Within WC, Sr2Co3Sb4 (space group P-4m2) (remark: doubtful: it includes the strain energy of another functional's geometry) is found to have a formation energy per atom of -0.39 eV/atom. ordered Cd0.5Hg0.5BeSe2 (space group I-42m) was studied in PBEsol, where its formation energy per atom equals -0.52 eV/atom. Within r2SCAN, LaPtGeSi (space group Cmcm) is found to have a formation energy per atom of -1.11 eV/atom. Within PET-OMat-S (machine-learned potential), CuGa3 (space group P42/mnm) is found to have a formation energy per atom of 0.03 eV/atom.